First-principles data

[r2SCAN+rVV10] triclinic CsLiAl₄Sb₂Te₄ (001) surface in P1: electron affinity χ from a semilocal functional = 0.28 eV, depth of the valence band maximum below the vacuum level in semilocal DFT = 1.81 eV
[r2SCAN+rVV10] ZnTiN2 in Pna21: ρ_calc = 4.94 g/cm3, decomposition energy ΔE_d (compound minus competing phases) = -40 meV/atom, cohesive energy = 5.15 eV/atom
[HSE06] Be2Si3C4 in P-42m: formation energy per atom = -0.04 eV/atom
[r2SCAN+rVV10] hexagonal LaIr₃B₂ (112̄2) surface in P6/mmm: E_surf = 2.00 J/m2
[HSEsol] trigonal Ca₇BeZn₁₆Sb₁₆ in P3m1: formation energy per atom = -0.45 eV/atom
[GW (G0W0 from r2SCAN)] orthorhombic Mg₃V₂O₈ in Cmce: calculated energy gap = 5.88 eV; vs lab value: optical gap = 3.85 eV (fundamental absorption boundary, optical absorption)
[r2SCAN+rVV10] Li5Be2Mo8Si12B2N32 in C2/m: mean atomic volume = 9.5 Å3/atom
[r2SCAN+U] hexagonal RbVF₄ in P6̄2m: calculated minimum vertical gap between the valence and conduction bands = 1.67 eV
[r2SCAN] monoclinic CaLaAlHfO₆ in Pc: compression modulus = 187 GPa
[r2SCAN, of the electrons alone, at long wavelengths] tetragonal Pb₂ZnSi₂O₇ in P4̄2₁m: birefringence δ = 0.039, refraction index = 1.933
[r2SCAN] rhombohedral CaZr₂O₂ in R3̄m: compression modulus = 152 GPa
[r2SCAN+rVV10] hexagonal RuPt₂ in P6₃/mmc: ρ_calc = 18.67 g/cm3, decomposition energy ΔE_d (compound minus competing phases) = 70 meV/atom, cohesive energy = 6.27 eV/atom, electronic density of states at the Fermi level N(E_F) = 1.26 per eV per atom
[r2SCAN] tetragonal LaRhAsO (102) surface in P4/nmm (remark: on (102), nearest to Rh): dissociative adsorption barrier of gas-phase H₂ (r2SCAN) = 0.14 eV, activation barrier E_a for H₂(ads) dissociation calculated with the r2SCAN functional = 0.17 eV, DFT-r2SCAN transition-state energy for bond cleavage in H₂ = 0.06 eV, E_ads(dissociated H₂, adjacent fragments, r2SCAN) = 0.03 eV
[HSE06+D3] monoclinic ThSn₂S₄ in P2/c: net magnetic moment μ = 0.00 μB per atom
[r2SCAN] monoclinic YThSi₂ (210) surface in P2₁/m: E_surf = 1.14 J/m2
[r2SCAN+rVV10] monoclinic Ta₂NiS₆ in C2/m: elastic shear modulus = 27 GPa, Young's modulus E = 68 GPa
[r2SCAN+rVV10] tetragonal AgCuInGaS₄ (101) surface in I4̄, another termination: E_surf = 0.65 J/m2
[HSE06 (on a learned potential's structures, which DFT didn't relax again where its forces were small, with any size correction from that potential's own relaxations, and in HSE06's lattice)] cubic Mg₂Ge₃O₈ in P4₃32, ion: Cu, by: interstitial, directions: 1: HSE06 diffusion barrier for interstitial copper along the most favourable path = 3.18 eV
[r2SCAN] trigonal TlCa₃InTe₄ in P3m1: mean atomic volume = 33.4 Å3/atom
[r2SCAN] monoclinic FeCo₄Ga in C2/m: net magnetic moment μ = 1.64 μB per atom
[the study of a defect (r2SCAN, against HSE06's band edges)] BaLuCuSe3 in Cmcm, interstitial H: formation energy of the defect with the Fermi level at mid-gap, under growth conditions that favour it = 2.00 eV, defect formation energy of interstitial hydrogen in the +1 charge state for E_F at the top of the valence band = 1.11 eV
[HSE06] monoclinic Mg₄NiO₆ in C2/m, spin-unpolarized: calculated energy gap = 2.82 eV
[HSE06] orthorhombic VCrP in Pnma: calculated energy gap = 0.00 eV
[r2SCAN] CsVTeO6 in Ima2, neutral O vacancy, O-rich: formation energy E_f = 1.87 eV